First-principles data

Crystal & Space group & Functional & Volume [Å³ per atom] \\
\hline
TiSiGe & Fdd2 & PET-OMat-S (machine-learned potential) & 15 \\